DFT results

formula, space group, case, functional, remark, result
the gas-phase oxidative addition Ir(C2H4)Cp + CH4 → IrH(C2H4)(CH3)Cp, -, -, transition-state theory with Eckart tunneling on r2SCAN-D4//ωB97X-D3(BJ), "the same calculation in ωB97M-V missed its lab check on rates; overstated, as the saddle lies below the reactants; may be far slower at low pressure", "log10 of the rate constant in cm³ molecule⁻¹ s⁻¹ (100 °C, high-pressure limit) -9.6; log10 of the rate constant in cm³ molecule⁻¹ s⁻¹ (200 °C, high-pressure limit) -10.2; log10 of the rate constant in cm³ molecule⁻¹ s⁻¹ (300 °C, high-pressure limit) -10.6; log10 of the rate constant in cm³ molecule⁻¹ s⁻¹ (400 °C, high-pressure limit) -10.9"
the reaction Rh(CH2CHCH2)(CO)2* → Rh(CH2CHCH2)(CO)* + CO* on Si-terminated MnP-type RhSi(011) (axes b < a < c) precovered with 12.6 H per nm², -, 1.58 nm² cell, r2SCAN+rVV10//rev-vdW-DF2, "the same calculation in rev-vdW-DF2 missed its lab check on clean surfaces' barriers; the layer rearranges into a higher form than its reference, and a lower one may exist; the surface itself rearranges; no saddle was found on the path", energy of the proposed path's top above the adsorbed reactant 1.30 eV
CH3OH* → CH3O* + H* on EtCp-precovered Ir(111) (1.9 EtCp/nm²), -, slab area 1.61 × 10⁻¹⁴ cm² per cell, r2SCAN+rVV10//rev-vdW-DF2, the same calculation in rev-vdW-DF2 missed its lab check on clean surfaces' barriers; any barrier to entering the layer is left out, energy of the transition state relative to the gas-phase reactant -0.08 eV
C, Fd-3m, "O–vacancy pair (Va(C)–O(C)), net spin moment: 3 μB for charge -1, 2 μB for charge -2", hybrid DFT (HSE06), the spin is unsure; a lower electronic state was found; such energies were too low in their lab check, vertical emission energy if radiative (electron capture at charge -1) 0.15 eV; vertical photoionization energy (electron release from charge -2) 0.68 eV; vertical emission energy if radiative (hole capture at charge -2) 4.62 eV; vertical photoionization energy (hole release from charge -1) 5.14 eV
reaction Mo(N(CH3)2)4(g) + 16 H2O(g) → Mo(s) + 8 CO2(g) + 28 H2(g) + 2 N2(g), -, -, RPBE//rev-vdW-DF2, "this method missed its lab check, putting depositions too far uphill", electronic reaction energy 8.44 eV; reaction free energy with each gas at 1 bar (200 °C) -8.19 eV; reaction free energy with each gas at 1 bar (300 °C) -10.57 eV; reaction free energy with each gas at 1 bar (400 °C) -13.02 eV
diamond cubic Si, Fd-3m, "N–Au defect pair (N(Si)–Au(Si)), net spin moment: 2 μB for charge 0, 1 μB for charge -1", DD-r2SCAN, the spin is unsure, mass-weighted displacement ΔQ between the charge states (0/-1) 2.34 amu^½ Å; largest displacement of an atom between the charge states (0/-1) 0.12 Å
an extra Ir atom in amorphous GeSe2, -, "charge +2, Fermi level at mid-gap, mean over cells' lowest sites", DD-PBE0 on r2SCAN geometries, not checked against measurements; a learned potential made the glass; the guest binds to a flaw of the glass in some cells, solution energy (against a free Ir atom) -6.19 eV
Ag at the (11-23)[1-100] symmetric tilt grain boundary in hcp Ru, -, one solute atom per 0.83 nm², RPBE, the same calculation in r2SCAN missed its lab check, segregation energy from a substitutional site in bulk Ru (negative if bound) (most stable site) -1.19 eV
TaN, P-6m2, "cleavage through a sheet of Mn on Ta sites in the (10-10) plane, WC-type structure, 2.95 Mn per nm² or 1 per 4 primitive cells of the plane, neutral cell, cut between atomic planes 1.70 Å apart, with N outermost on one side and Ta on the other", DFT (r2SCAN), r2SCAN probably overstates the clean faces' magnetism, largest atomic magnetic moment (at a rigid opening of 0.25 Å) 3.45 μB; largest atomic magnetic moment (at a rigid opening of 0.45 Å) 3.50 μB; largest atomic magnetic moment (at a rigid opening of 0.53 Å) 3.52 μB; largest atomic magnetic moment (at a rigid opening of 0.65 Å) 3.54 μB; largest atomic magnetic moment (at a rigid opening of 0.9 Å) 3.59 μB; largest atomic magnetic moment (at a rigid opening of 1.4 Å) 3.71 μB
ferroelectric LiTaO3, R3c, interstitial Ag (Ag(i)), DFT (r2SCAN), the guest may have taken a host atom's site, Bader charge of the Ag atom (defect charge +5) 1.56 e; Bader charge of the Ag atom (defect charge +4) 1.39 e; Bader charge of the Ag atom (defect charge +3) 1.23 e; Bader charge of the Ag atom (defect charge +2) 1.01 e; Bader charge of the Ag atom (defect charge +1) 0.68 e
a-Al2O3 with OH coverage of 7.2 nm⁻², -, "Ta atom (in C16H41N4Ta; bonded to 4 N, and to O of the surface) of reacted Ta(NtBu)(NEt2)3 (turned into C16H41N4Ta (with H2 from the slab, on O)), adsorbed at a surface density of 0.45 × 10¹⁴ per cm²", PBEsol ΔSCF on r2SCAN+rVV10 geometries, "not checked against measurements; one small patch, and a learned potential made the glass; the surface is metastable, as it has a lower form; other products may be lower; less sure for a transition metal in a compound", core-level Ta 4f7/2 binding-energy shift (relative to Ta bonded to 4 N in gaseous Ta(NtBu)(NEt2)3) 0.69 eV
orthorhombic Ta3N5, -, "Ce on the Ta site (Ce(Ta)), substitutional on Wyckoff letter c (multiplicity 4), nitrogen coordination number 6, mean neighbour distance 2.08 Å", r2SCAN with HSE06 band edges, less sure for a partly filled d or f shell; not checked against measurements, transition level above valence band (+3/+2) 0.74 eV; transition level below conduction band (+3/+2) 1.53 eV